Within r²SCAN, Li₅Ca₉(BO₃)₇F₂ (space group #1) is found to have an elastic modulus c45 of 3.6 GPa, an elastic modulus c46 of 2.2 GPa and an elastic modulus c56 of 4.2 GPa.
RbTe₆ (space group #15) was studied in r2SCAN+rVV10, where its DOS at EF equals 0.13 per eV per atom.
Within r²SCAN, ScGaO₃ (space group #15) is found to have a n(O 2p) per atom summed over filled states of 5.0 and a band center ε_2p − E_VBM of occupied O states of -2.22 eV.
Er₃AmS₆ (space group #11) was studied in r²SCAN (remark: 4f levels left out), where its energy above the convex hull equals 10 meV atom⁻¹, its theoretical density equals 6.78 g cm⁻³ and its total moment (4f moments not included) equals 6 μB per formula unit.
Within r2SCAN+rVV10 shifted to the HSE06 gap, Tl₃SbBr₆ (space group #84) is found to have an optical absorption edge at 1 μm⁻¹ (direct transitions only) of 2.87 eV, a theoretical blueshift of the absorption onset from the bandgap of 0.24 eV, an optical absorption edge at 10 μm⁻¹ (direct transitions only) of 3.03 eV, a direct optical absorption coefficient α at λ = 589 nm of 0.00 per μm and a η_max of an ideal 0.5 μm thick solar cell (direct transitions only) of 5.5 %.
Li₂PdSe₂ (space group #36) was studied in r2SCAN shifted to the HSE06 gap, where its theoretical blueshift of the absorption onset from the bandgap equals 0.64 eV, its optical absorption edge at 10 μm⁻¹ (direct transitions only) equals 2.19 eV, its direct optical absorption coefficient α at λ = 589 nm equals 4.8 per μm and its η_max of an ideal 0.5 μm thick solar cell (direct transitions only) equals 14.0 %.
MgHfWO6 (space group P42nm) was studied in r²SCAN, where its atomic volume equals 11.5 Å3/atom.
Within HSE, BaBeBr₄ (space group #52) is found to have a theoretical band-gap energy of 5.78 eV.
Ba₄Mn₃HfO₁₂ (space group #166) was studied in HSE, where its theoretical smallest direct gap equals 3.92 eV and its theoretical Eg (with SOC) equals 3.88 eV.
TaPd₆Cu₅ (space group #65) was studied in r²SCAN, where its imaginary part of the interband dielectric function at 3 eV equals 13 and its imaginary part of the interband dielectric function at 5 eV equals 5.9.
FePd3Zn2 (space group P4/mmm) was studied in r²SCAN, where its ⟨V_Bader⟩(Fe) equals 11.2 Å³, its ⟨V_Bader⟩(Pd) equals 16.6 Å³ and its ⟨V_Bader⟩(Zn) equals 11.2 Å³.
BaGeF6 (space group R-3m) was studied in r²SCAN, where its elastic modulus c11 equals 90.9 GPa, its elastic modulus c12 equals 35.7 GPa, its elastic modulus c13 equals 25.1 GPa, its elastic modulus c33 equals 91.4 GPa, its elastic modulus c44 equals 7.8 GPa and its elastic modulus c14 equals -6.8 GPa.
Within r²SCAN, Sc₂Cu₂Zn₃ (space group #12) is found to have an imaginary part of the interband dielectric function at 3 eV of 9.5 and an imaginary part of the interband dielectric function at 5 eV of 10.
Within r²SCAN, La6In5Bi (space group Immm) is found to have an orbital-resolved DOS at EF for La 5d (eV⁻¹ per La atom) of 0.81, an orbital-resolved DOS at EF for La 4f (eV⁻¹ per La atom) of 0.12, an orbital-resolved DOS at EF for In 5s (eV⁻¹ per In atom) of 0.047, an orbital-resolved DOS at EF for In 5p (eV⁻¹ per In atom) of 0.41, an orbital-resolved DOS at EF for Bi 6s (eV⁻¹ per Bi atom) of 0.052 and an orbital-resolved DOS at EF for Bi 6p (eV⁻¹ per Bi atom) of 0.26.
Mn₂Pd₉Al (space group #123) was studied in r²SCAN, where its heat of formation equals -0.44 eV atom⁻¹.
Within r2SCAN+rVV10, Fr₃IBr₂ (space group #164) is found to have a me* of 0.34 m_e.